Crystal, Symmetry, System, Functional, Remark, CBM effective mass [m_e], observed
NaAuRe₂O₈, I4̄, pressure: 4.5 GPa, DFT-PBEsol, -, 0.73, -
ZnSiCl₆, P3, -, DFT-r2SCAN, -, 1.43, -
SiPS₃, Pc, -, vdW-DF2, -, 0.74, -
ZnSn₃O₄, P4mm, -, r2SCAN+D3(BJ), -, 0.50, -
B1 silver monochloride, -, (111)-plane biaxial strain: +1.6%, WC+SOC, -, 0.25, "unstrained AgCl (Fm-3m): electron mass 0.43 m_e (polaron mass, cyclotron resonance)"
Ga₅AlP₆, Cm, sheared by +2.25% between the [001] and [010] axes, DFT-PBEsol, -, 0.38, -
ScInAl4N6, Cm, -, revPBE, -, 0.32, -
SnGeSi₂O₈, P3, pressure: 4 GPa, PBEsol+D3(BJ), -, 0.68, -
Sn4S5Se3, R3m, "+1.6% biaxial strain in the (0001) plane, other dimensions held", DFT-PBE, -, 0.37, -
Sc₃C₂Br, P3̄m1, -, DFT-r2SCAN, -, 0.50, -
carborundum (SiC), P6₃mc, "(0001) plane strained biaxially by +1%, remaining dimensions unchanged", GFN1-xTB (tight binding), -, 0.57, unstrained SiC (phase not stated): electron mass 0.6 m_e
ordered Ge₀.₇₅Si₀.₂₅, P3m1, (0001)-plane biaxial strain: -1.5%, DFT-PBE, doubtful: the gap is so narrow that the bands may be inverted, 0.18, -
ordered Hg₀.₃₇₅Zn₀.₆₂₅S, Pm, "uniaxial strain ∥ [010]: +3%, transverse dimensions constant", DFT (LDA), -, 0.10, -
Ga₃PAs₂, I4̄m2, -, LAK, -, 0.08, -
W3MoS8, P-6m2, "+2.4% biaxial strain in the (0001) plane, other dimensions held", GFN1-xTB (tight binding), -, 0.80, -
PbSc₂B₂Se₇, R32, -, vdW-DF-cx, -, 2.29, -
PbMgSSe, P3m1, -, DFT (LDA), -, 0.41, -
BiPb2NbO6, Pmm2, -, MS2, -, 0.57, -
BaSrZr₂O₆, P4/mmm, (001)-plane biaxial strain: +1%, DFT-r2SCAN, -, 0.52, -
Sn₃SSe₅, P3m1, "uniaxial strain ∥ [0001]: -4.5%, transverse dimensions constant", PBE+D3(BJ), doubtful: the gap is so narrow that the bands may be inverted, 0.23, -
ordered W₀.₂₅Mo₀.₇₅S₂, Imm2, (010)-plane biaxial strain: +1.6%, PBE+D3(BJ), doubtful, 0.64, -
Cs₃AgO, P6₃/mmc, "(101̄0) plane strained biaxially by -3%, remaining dimensions unchanged", DFT-PBEsol, doubtful, 0.49, -
bixbyite In2O3, Ia-3, -, DFT-PBEsol, -, 0.17, electron mass 0.3 m_e (cubic)
ordered AlP₀.₅As₀.₅, Cm, -, DFT-PBEsol, doubtful, 0.31, -
cubic calcium zirconium trioxide, -, in the SrZrO₃ lattice, DFT (LDA), -, 0.50, -
Sb4S3Se3, Pm, -, DFT-r2SCAN, -, 0.39, -
Sb₂ScAlO₆, Pmm2, -, DFT (LDA), -, 0.31, -
Na3WN3, Cc, "+1.5% biaxial strain in the (010) plane, other dimensions held", DFT-PBEsol, -, 0.74, -
Ga₃AlP₃As, Cm, "(001) plane strained biaxially by +3%, remaining dimensions unchanged", DFT (LDA), -, 0.09, -
Sr₂CrN₃, P1̄, pressure: 12 GPa, DFT-PBEsol, -, 1.05, -
platinum ditelluride (PtTe₂), -, "freestanding sheet, uniaxially strained by +2.25% along a shortest lattice vector, transverse dimensions unchanged", PBE+SOC, doubtful, 0.21, -
Zn₂As₃I, C2/c, in the Hg₂As₃I lattice, DFT-PBE, -, 0.26, -